## GaAlBAs3 (Imm2), (100) facet, 5.6 Å thick film
DFT-HSE06 results
remark: doubtful: it includes the strain energy of another functional's geometry
surface energy: 0.83 J/m^2

## Pd2Sn (P-62m), neutral vacant Pd site (Va_Pd) (13-fold site), supercell size: 27 atoms
DFT-PBEsol results
electronic density of states near the Fermi level (within about 0.4 eV): 0.313 states/eV per atom